{"compound": "Ta2O5 (amorphous)", "system": "reaction Ta-O + NH3 → Ta-NH2 + H-O of one molecule with one Ta-O bond, initial state with the molecule next to one typical site: 2.07 Å bond, target Ta with 6 O neighbors, leaving O with 3 Ta neighbors, angles to the bond 106° and 106°", "method": "r²SCAN+rVV10", "remark": "a learned potential made the glass; other bonds change too", "Ta(attacked)–O(leaving) distance [Å]": 2.05, "interatomic distance from the attacked Ta center to the N of the reacting molecule [Å]": 3.37, "r(N_mol···H_transferred) [Å]": 1.06, "internuclear distance r from the migrating H to the leaving-group O [Å]": 2.12}